{"formula": "c-BN (001) with a Ni overlayer", "xc": "r2SCAN with HSE06 band edges", "remark": "this method failed its lab check", "n-type Schottky barrier [eV]": 3.64, "p-type Schottky barrier [eV]": 2.14}